With r2SCAN meta-GGA, we obtain for Zr_Sc in cubic Sc2O3 (Ia-3, no. 206) (charge -1, on the Sc site with 6 O at 2.08 to 2.16 Å, atom: Zr with 6 O at 2.07 to 2.35 Å, part of the defect) a Zr Bader charge q (ground state) of 2.00 e.
With r2SCAN on r2SCAN+rVV10 geometries, we obtain for a surface Zr atom (bonded to 6 O, and to N of the adsorbate; 1.5 Å below the adsorbate-free surface's top heavy atom) beside intact adsorbed SiH(NMe2)3 on hydroxyl-covered monoclinic ZrO2(-111) with a bridging OH density of 4.5 × 10¹⁴ cm⁻² (coverage 0.75 per nm²) (remark: a bond of the surface opens) a ground-state QTAIM charge of Zr of 2.64 e and a Bader charge on core-ionised Zr, counting the hole's positive charge of 2.69 e.